DFT results

Compound; Space group; Method; Shear modulus [GPa]; Tensile modulus [GPa]
MgP2; P41212; r2SCAN; 25; 65
Ba2O4Pb; Pbam; PBEsol; 33; 88
Ni2PtTa; I4/mmm; r2SCAN; 104; 274
B4Mo4Tl; Immm; r2SCAN; 111; 273
Ga3InO6; P-1; r2SCAN; 68; 180
Hf4InNb8Sb8Si12Te4; Cmmm; r2SCAN+rVV10; 55; 133
AlNaSSe2SiTe; P1; r2SCAN+rVV10; 10; 26
Rb3S12Sc8; P2/m; r2SCAN+rVV10; 32; 81
La4O5Te; I-4m2; r2SCAN; 39; 101
Ce2MgN10Zr5; Cm; r2SCAN; 108; 274
Al5Re3Sm4; Amm2; r2SCAN; 61; 153
Ba2BiAlO6; P-3m1; r2SCAN; 75; 190